[r²SCAN] InGaZnO₄ (amorphous, quench rate = 3 K/ps), Zn atom (bonded to 4 O; to 5 O without the defect; 3.64 Å from the defect) at interstitial H (charge -1; as a hydroxyl; nearest metals Ga at 2.6 Å, Ga at 2.6 Å, Zn at 3.1 Å, Zn at 3.1 Å and Zn at 3.2 Å) (remark: such values missed their lab check; a learned potential made the glass; metals trap two of the electrons, and in HSE06 such forms are almost never as stable as charge +1; includes a lasting rearrangement of the glass): quadrupole coupling C_Q of ⁶⁷Zn = 33.0 MHz, field-gradient asymmetry η = 0.51